Calculated properties

Q: What does HSE06 give for TiIrRhAl in No. 119?
A: The density of electronic states g(E) within roughly 0.2 eV on either side of the Fermi level is 0.198 states/eV per atom, the mean Fermi speed is 8.190 10⁵ m/s, the G_Hill is 131.6 GPa, the Young's modulus (Voigt–Reuss–Hill average) is 334.0 GPa, the second-order elastic constant C11 is 383.9 GPa and the second-order elastic constant C12 is 173.7 GPa.

Q: What does Hartree-Fock give for Ca2Ti2SnO8 in No. 12?
A: The G_Hill is 67.05 GPa, the Young's modulus (Voigt–Reuss–Hill average) is 174.5 GPa, the νH is 0.301, the longitudinal wave velocity of the polycrystalline aggregate is 7.545 km s⁻¹, the transverse wave speed cT in a polycrystalline solid is 4.024 km s⁻¹ and the Debye temperature from elastic wave velocities is 568.7 K.

Task: estimate the LAK result for TlInSe2 (thallium indium diselenide) in No. 160.
Answer: heat of formation -0.67 eV per atom

Task: estimate the PET-OMAD-S (machine-learned potential) result for Ga2AlB3N2P4 in No. 8.
Answer: cell volume per atom 13.0 Å3/atom

Q: What does PET-OMat-S (machine-learned potential) give for Pd3Ga2B in No. 25?
A: The incompressibility is 140 GPa.

Task: estimate the r2SCAN result for ordered Na0.5Li0.5SnF3 in No. 146 (remark: doubtful; without LO-TO splitting).
Answer: ω_max(Γ) 463 1/cm

Task: estimate the PET-OMat-S (machine-learned potential) result for ZrPtSn in F-43m.
Answer: cell volume per atom 21.9 Å3/atom

Q: What does r2SCAN give for ordered Hf1.5Zr0.5Mo3Cr in No. 160 (remark: without LO-TO splitting)?
A: The ω_max(Γ) is 335 1/cm.

Task: estimate the LDA result for CoRuPd4Al6 in No. 139.
Answer: computed E_gap 0.00 eV

Q: What does LAK give for AuSn2Sb in No. 166 (+3% biaxial strain in the (0001) plane, other dimensions held)?
A: The density of electronic states g(E) within roughly 0.2 eV on either side of the Fermi level is 0.407 states/eV per atom, the mean Fermi speed is 9.677 10⁵ m/s, the elastic strain energy is 12.55 meV per atom and the average in-plane stress (σxx + σyy)/2 (tensile > 0) is 2.170 GPa.

Task: estimate the r2SCAN result for ordered Al0.5In1.5SiS in No. 5.
Answer: cell volume per atom 25.7 Å3/atom

Task: estimate the LDA result for gray arsenic in No. 166 (-3% uniaxial strain along [11-20], other dimensions held).
Answer: density of electronic states g(E) within roughly 0.2 eV on either side of the Fermi level 0.092 states/eV per atom, elastic strain energy 9.910 meV per atom and uniaxial stress σ (positive in tension) -5.053 GPa

Task: estimate the optB86b-vdW result for ordered Hf0.5Ti0.5PtW in No. 44 (on the lattice of HfTiNi2W2).
Answer: computed E_gap 0.00 eV

Q: What does r2SCAN+D3(BJ)-ATM give for ordered NaCuS0.5Se0.5 in No. 38?
A: The cell volume per atom is 22.2 Å3/atom.

Task: estimate the LDA result for Au4Ag3 in No. 139.
Answer: density of electronic states g(E) within roughly 0.2 eV on either side of the Fermi level 0.309 states/eV per atom

Q: What does r2SCAN give for SiGeO4 in Cc?
A: The cell volume per atom is 15.5 Å3/atom.